{"compound": "K3Ce3ZrS8", "space_group": "R-3m", "method": "r²SCAN+rVV10 shifted to the HSE06 gap", "theoretical excess of the optical onset over the energy gap [eV]": 0.13, "lowest photon energy with direct absorption coefficient α_dir ≥ 10 μm⁻¹ [eV]": 5.04, "α_dir(589 nm) [per μm]": 0.00, "ideal solar conversion efficiency of a 0.5 micron thick PV cell without phonon-assisted absorption [%]": 7.3}
{"compound": "beta-FeSe", "space_group": "P4/nmm", "method": "r²SCAN+rVV10 shifted to the HSE06 gap", "theoretical excess of the optical onset over the energy gap [eV]": 0.04, "lowest photon energy with direct absorption coefficient α_dir ≥ 10 μm⁻¹ [eV]": 2.54, "α_dir(589 nm) [per μm]": 2.0, "ideal solar conversion efficiency of a 0.5 micron thick PV cell without phonon-assisted absorption [%]": 19.9}
{"compound": "Tl2CrCl3F", "space_group": "Cmmm", "method": "r²SCAN+U+rVV10 shifted to the HSE06 gap", "theoretical excess of the optical onset over the energy gap [eV]": 0.74, "lowest photon energy with direct absorption coefficient α_dir ≥ 10 μm⁻¹ [eV]": 5.02, "α_dir(589 nm) [per μm]": 0.00, "ideal solar conversion efficiency of a 0.5 micron thick PV cell without phonon-assisted absorption [%]": 5.2}
{"compound": "K2ScSbTe4", "space_group": "P2/m", "method": "r²SCAN+rVV10 shifted to the HSE06 gap", "theoretical excess of the optical onset over the energy gap [eV]": 0.09, "α_dir(589 nm) [per μm]": 25}
{"compound": "Ca3C3Se", "space_group": "Cmmm", "method": "r²SCAN shifted to the HSE06 gap", "theoretical excess of the optical onset over the energy gap [eV]": 0.14, "α_dir(589 nm) [per μm]": 4.0}
{"compound": "Ba2CoN2", "space_group": "I4/mmm", "method": "r²SCAN shifted to the HSE06 gap", "theoretical excess of the optical onset over the energy gap [eV]": 0.31, "lowest photon energy with direct absorption coefficient α_dir ≥ 10 μm⁻¹ [eV]": 2.49, "α_dir(589 nm) [per μm]": 0.42, "ideal solar conversion efficiency of a 0.5 micron thick PV cell without phonon-assisted absorption [%]": 18.0}
{"compound": "Ba6Ge2N", "space_group": "P21/c", "method": "r²SCAN shifted to the HSE06 gap", "theoretical excess of the optical onset over the energy gap [eV]": 0.10, "lowest photon energy with direct absorption coefficient α_dir ≥ 10 μm⁻¹ [eV]": 1.24, "α_dir(589 nm) [per μm]": 58, "ideal solar conversion efficiency of a 0.5 micron thick PV cell without phonon-assisted absorption [%]": 26.2}
{"compound": "RbMnH2Cl8", "space_group": "P-1", "method": "r²SCAN+U+rVV10 shifted to the HSE06 gap", "theoretical excess of the optical onset over the energy gap [eV]": 0.04, "lowest photon energy with direct absorption coefficient α_dir ≥ 10 μm⁻¹ [eV]": 1.69, "α_dir(589 nm) [per μm]": 11, "ideal solar conversion efficiency of a 0.5 micron thick PV cell without phonon-assisted absorption [%]": 31.9}